Computed values

We ran r²SCAN+rVV10 on a BeO(10-10)/Ru(10-10) junction (remark: this method missed its lab check) and found that its out-of-plane electronic dielectric constant of the film is 2.95.
When the 4H-SiC–a-Ta₀.₈Zr₀.₂O₂.₄ interface is calculated with r²SCAN with hybrid band edges (remark: a learned potential made the glass; this method failed a lab check: barrier for electrons), the conduction band offset (Ta₀.₈Zr₀.₂O₂.₄ minus 4H-SiC) is 0.389 eV.
We ran r²SCAN on a VIr₃ contact to InP(110) and found that its interface energy per unit area is 1.02 J/m2.
We ran r²SCAN+rVV10 on Pm-3m VIr3(100) on Pa-3 PdAs2(100) and found that its ideal work of separation is 3.64 J/m2, its minimum interfacial distance is 2.40 Å and its V_CPD is 0.15 eV.
We ran r²SCAN+rVV10 on Cr(110) on BN(0001) (layered boron nitride structure) and found that its equilibrium interface separation deq is 2.30 Å.
We ran r²SCAN+rVV10 with HSE06 band edges on CrB₄(001)/hexagonal MoTe₂(0001) (remark: this method failed a lab check: a barrier's change between two metals on one substrate) and found that its Schottky barrier Φn is 0.47 eV and its Schottky barrier Φp is 0.74 eV.
When a Cr₃Ge contact to AlGaN₂(0001) is calculated with r²SCAN, the interface energy per unit area is 2.25 J/m2.
We ran r²SCAN+rVV10 on Cu₃Au(111)/Ni₂Si(101) and found that its ideal work of separation is 3.17 J/m2, its work of adhesion (limited to the metal's work of cohesion) is 3.17 J/m2, its contact angle is 19 ° and its equilibrium interface separation deq is 1.70 Å.
When the 1L MoS₂/Re(0001) interface is calculated with r²SCAN+rVV10 with HSE06 band edges (remark: this method failed a lab check: a barrier's change between two contacts, against spectra), the Schottky barrier Φn is 0.58 eV and the Schottky barrier Φp is 1.497 eV.
We ran r²SCAN+rVV10 with HSE06 band edges on a hexagonal BN(0001)/BP(111)B stack and found that its VBO (BN − BP) is -0.97 eV and its CBO (BN − BP) is 2.60 eV.
When a PrSF(001)/BaCu₂O₂(001) stack is calculated with r²SCAN+rVV10 with HSE06 band edges (remark: 4f levels left out), the VBO (PrSF − BaCu₂O₂) is -0.06 eV and the CBO (PrSF − BaCu₂O₂) is -0.56 eV.
We ran r²SCAN on Lu3Si5 on O-terminated diamond(001) and found that its interface energy per unit area is -3.77 J/m2.
When a Co₂FeSi(100)/monoclinic Al₂O₃(100) junction is calculated with r²SCAN+rVV10 (remark: this method failed a lab check: work of separation), the ideal work of separation is 1.72 J/m2.
When a GaAs/In₀.₁₂₅Al₀.₅₆₂₅Ga₀.₃₁₂₅As heterostructure on a (001) GaAs substrate is calculated with HSE06 + SOC, the CBO (In₀.₁₂₅Al₀.₅₆₂₅Ga₀.₃₁₂₅As − GaAs) is 0.301 eV, the VBO (GaAs − In₀.₁₂₅Al₀.₅₆₂₅Ga₀.₃₁₂₅As) is 0.259 eV, the calculated energy gap of GaAs is 1.304 eV and the calculated energy gap of In₀.₁₂₅Al₀.₅₆₂₅Ga₀.₃₁₂₅As is 1.864 eV.
When ZnGeP₂ (#122) is calculated with r²SCAN (remark: a coarse k-mesh leaves it low), the electronic permittivity εel is 9.9. Experiment gives it an electronic permittivity of 10.07 (chalcopyrite).
We ran r²SCAN+rVV10 on Co(0001) on GeO2(101) (rutile structure) (remark: this method failed a lab check: a work of adhesion's change between two substrates) and found that its ideal work of separation is 2.13 J/m2, its work of adhesion (limited to the metal's work of cohesion) is 2.13 J/m2 and its contact angle is 99 °.
When a Zr₃GeO₈(001)/TiC(100) junction is calculated with r²SCAN+rVV10 (remark: this method missed its lab check), the out-of-plane electronic dielectric constant of the film is 4.55.
When a ZrSiS(001)/CaS(100) junction is calculated with r²SCAN+rVV10 (remark: this method failed a lab check: work of separation), the ideal work of separation is 0.34 J/m2.
When a W₀.₅Mo₀.₅Te₂/ZrS₂ van der Waals heterostructure is calculated with r²SCAN+rVV10 with HSE06 band edges (remark: unreliable, as it has next to no gap; this method failed a lab check: barrier for holes), the VBO (ZrS2 − W0.5Mo0.5Te2) is -1.870 eV.
We ran HSE on Si→Sb substitution at the WSi₂(110)/Si(111) junction interface (1.95×10¹⁴/cm²) (remark: a nearly equal site gives another shift; the contact is strongly strained; an idealized interface; the same calculation in r2SCAN failed its lab check) and found that its E(Si site, interior of Si) − E(main interface site) is 0.71 eV, its energy for Si-site substitution in the third atomic layer of Si with respect to the main interfacial site is 0.29 eV, its substitutional impurity energy in the second atomic plane of silicon, referenced to the principal interface site is 0.00 eV, its energy on the substitutional site in the first atomic layer of Si relative to the main interface site is 0.14 eV and its energy difference ΔE (Si site in the bulk-like region of WSi₂ minus main interfacial site) is 2.67 eV.
When Pm-3m NbIr3(111) on P-3m1 HfS2(0001) is calculated with r²SCAN+rVV10, the minimum interfacial distance is 2.31 Å and the interface dipole (ID) is 0.11 eV.
When O incorporated on As or P sites at the In₀.₅Al₀.₅As/InP(001) heterojunction interface (1.43×10¹⁴/cm²) is calculated with r²SCAN, the energy difference ΔE (P site in the bulk-like region of InP minus main interfacial site) is 0.31 eV, the substitutional impurity energy on the phosphorus site in the sixth atomic plane of InP, referenced to the principal interface site is 0.31 eV, the energy with respect to the main interfacial site when substituting for phosphorus in the fourth atomic layer of InP is 0.30 eV, the substitutional impurity energy on the phosphorus site in the second atomic plane of InP, referenced to the principal interface site is 0.30 eV, the relative energy E_rel at the arsenic site in the 1st atomic plane of In₀.₅Al₀.₅As (main interface site taken as zero) is 0.00 eV and the energy difference ΔE (As site in the bulk-like region of In₀.₅Al₀.₅As minus main interfacial site) is -0.46 eV.
We ran r²SCAN+rVV10 on the 1L MoSe₂/Cu(100) interface and found that its work per unit area to rigidly separate the interface is 0.989 J/m2, its interfacial separation d_int is 2.403 Å, its contact work function is 4.670 eV and its vacuum level change (sheet-covered minus bare surface) is -0.197 eV.
When a β-Ga₀.₇₅Al₁.₂₅O₃/β-Ga₂O₃ heterostructure on a (001) β-Al₀.₇₅Ga₁.₂₅O₃ substrate is calculated with a dielectric-dependent hybrid + SOC, the CBO (β-Ga2O3 − β-Ga0.75Al1.25O3) is -1.166 eV, the calculated energy gap of β-Ga0.75Al1.25O3 is 6.570 eV and the calculated energy gap of β-Ga₂O₃ is 5.210 eV.